When Al (Fm-3m) is calculated with PET-OMAD, the thermal pressure coefficient at 300 K from a machine-learning potential is 4.65 MPa/K.